Ga6AlSb7 (R3m, No. 160) was studied in r2SCAN, where its theoretical band gap equals 0.2 eV.

Within PBE, Y2Sc2Al3N7 (R-3m) (+5.4% shear strain between [1-100] and [0001]) is found to have a theoretical band gap of 0.3 eV.

YGa2N3 (Cmcm, No. 63) (on the lattice of YSc2N3) was studied in PBEsol, where its theoretical band gap equals 0.0 eV.

ordered Zr0.5Ti0.5N (Pmmn, No. 59) was studied in LDA, where its theoretical band gap equals 0.0 eV.

ordered WGe0.5Si1.5 (Cm, No. 8) (+2% uniaxial strain along [001], other dimensions held) was studied in r2SCAN+rVV10, where its theoretical band gap equals 0.0 eV.

Within LAK, Sn3S4Se2 (P3m1, No. 156) is found to have a theoretical band gap of 1.4 eV.

ordered Ta0.5Nb0.5P (Imm2, No. 44) (+1% biaxial strain in the (001) plane) was studied in LDA, where its theoretical band gap equals 0.0 eV.

Within r2SCANh, ordered Sn0.25Ge0.75 (P63mc, No. 186) (-1% biaxial strain in the (0001) plane) (remark: doubtful: the step to a band edge, which was taken from another method's bands, may not hold here) is found to have a theoretical band gap of 0.0 eV.